r2SCAN+rVV10 predicts that a surface O atom (bonded to Si; accepting an H bond from N, accepting an H bond from O; level with the adsorbate-free surface's top heavy atom) beside reacted HNEt2 (turned into C4H12N (with H from the slab, with no bond to the surface)) on (0001) surface of α-quartz (SiO$_{2}$) with 9.7 geminal silanol groups per nm² (coverage 0.70 per nm²) (remark: other products may be lower) has a d_O-Si of 1.59 angstrom, a H···A hydrogen-bond length (accepted from O) of 1.49 angstrom and a H···A hydrogen-bond length (accepted from N) of 1.36 angstrom.